First-principles data

[r²SCAN+rVV10] a free-standing (101) film of 5 cation layers cut from tetragonal (P42/nmc) HfO2, indexed on a 3.6 × 3.6 × 5.2 Å cell, with 1 HF taken up on each face per 45 Å² cell (remark: not checked against measurements): spacing between cation layers 1 and 2 (counted from the surface, mean of both faces) = 2.907 Å, spacing between cation layers 2 and 3 (counted from the surface, mean of both faces) = 2.927 Å